First-principles data

formula; symmetry; system; theory; result
MgMnGe; Pnma; double counting: fixed, bands: r2scan, kelvin: 600; r²SCAN+DMFT at 600 K with a fixed double counting, paramagnetic, with an assumed rate for phonons; "dc resistivity ρ at T = 600 K (DMFT) 294 μΩ·cm; paramagnetic-state thermoelectric power at 600 K from dynamical mean-field theory -9 uV/K"
CsCuPTeSe2; P2_1/c; -; an optimally tuned hybrid (PBE-based); "tuned short-range exact-exchange mixing parameter 34.6 %; ⟨r²⟩ − ⟨r⟩² of the Wannier function used for tuning 3.22 Å²"
CsI2Cl5; P-1; -; HSE06; theoretical band-gap energy 2.61 eV
Sr4Cu2O7; P2_1/c; -; r²SCAN+U; "lattice thermal conductivity along the a axis at 300 K from the Boltzmann transport equation with r2SCAN+U 4.34 W m-1 K-1; b-axis lattice thermal conductivity κ_l at T = 300 K from Boltzmann transport theory at the r²SCAN+U level 3.31 W m-1 K-1; κ_ph ∥ c (300 K, BTE, r2SCAN with Hubbard U) 3.57 W m-1 K-1; maximum directional κ_L at 300 K from the r2SCAN+U phonon Boltzmann transport equation 4.43 W m-1 K-1; thermal-conductivity-weighted median phonon mean free path Λ_50 at 300 K (Boltzmann transport, r2SCAN with Hubbard U) 34.6 nm; r2SCAN+U BTE mean phonon thermal conductivity at 300 K neglecting phonon-isotope scattering 3.78 W m-1 K-1"
CrFe2B12; Pnnm; -; r2SCAN; "maximum local magnetic moment 0.84 μB; saturation magnetization 0.00 T; magnitude of the spin polarisation P at the Fermi energy 0.00 %; energy of the lowest non-ferromagnetic order relative to the ferromagnetic state -13 meV per magnetic atom"
KInSb3P; Pnma; -; r2SCAN; compression modulus 24 GPa
Li5Cu2Ge2; P-3m1; -; r2SCAN; theoretical band-gap energy 0.00 eV
Nd2Zr3O9; P-1; -; HSEsol; average volume per atom 12.7 A^3/atom
ZnNi3F8; R-3; -; r²SCAN+U; "crystal density 5.32 g cm⁻³; energy relative to competing phases 39 meV atom⁻¹"
HfZn2Al; P4/mmm; -; PBEsol; compression modulus 116 GPa
PbHfGeO5; P-1; -; r2SCAN; magnetic moment per atom 0.00 μB/atom
ilmenite-type ZnGeO3; R-3; temperature: 300, bands: hse06, carriers: electrons, doping: 19; strained cells' levels (r²SCAN, without spin-orbit coupling); electron deformation potential 9.6 eV
GeO2; C2/m; (001)-oriented surface; r2SCAN; surface formation energy 1.06 J/m2
BaLaThCu3Sb4; P1; -; r²SCAN+rVV10; compression modulus 73 GPa
Zn2Mo3O8; P6_3mc; temperature: 300; HSE06; "BTE-calculated κ_latt in the direction of easiest heat flow at 300 K (DFT-HSE06) 11.38 W m-1 K-1; directionally averaged lattice thermal conductivity κ_L of the isotopically pure crystal at 300 K from the HSE06 phonon BTE 10.11 W m-1 K-1; relative contribution of four-phonon processes to the scattering of heat-carrying modes at 300 K, from the Boltzmann transport equation with HSE06 5.0 %; phonon mean free path at 50% cumulative lattice thermal conductivity at 300 K (BTE, HSE06) 71.9 nm; 300 K lattice thermal conductivity (LTC) along a from the Peierls–Boltzmann equation using HSE06 11.38 W m-1 K-1; κ_ph,b (300 K, HSE06 BTE) 11.38 W m-1 K-1"
CsScP2Se6; P312; -; r2SCAN; ε_elec from r2SCAN 5.02
Zn2InOF5; Cmmm; -; HSE06; theoretical band-gap energy 3.52 eV
InAl4Bi2Sb3; C2; (101) surface; r²SCAN+rVV10; valence band maximum below the vacuum level 4.83 eV
K2Pt2Ge; C2/c; -; r2SCAN; average volume per atom 24.4 A^3/atom
Mg2ZnV2O8; Cmce; -; HSE06; formation energy -2.46 eV per atom
MgZn2P2; Fdd2; -; r²SCAN+rVV10; formation energy -0.37 eV per atom
LaMg2Sb2; P-3m1; -; r²SCAN+rVV10; formation energy -0.85 eV per atom
Mg3TiNi8Ge4; Pm-3m; -; r2SCAN; average volume per atom 12.4 A^3/atom
NaFe2Rh3O8; P4332; temperature: 300, grain: 50, mass of: Na, mass: 6.9; Boltzmann equation in r²SCAN+U, with Na's mass set to 6.9; "mean relative phonon linewidth at 300 K (BTE, r2SCAN+U, one element's mass changed) 0.51 %; relative coherence contribution to the lattice thermal conductivity at 300 K (BTE, r2SCAN+U, mass of one element modified) 1.83 %; 4ph share of the total scattering rate of heat-carrying phonons at 300 K (r2SCAN+U phonon BTE, mass substitution on one element) 2.6 %; phonon mean free path at 50% cumulative lattice thermal conductivity at 300 K (BTE, r2SCAN+U, one element's mass changed) 318.9 nm"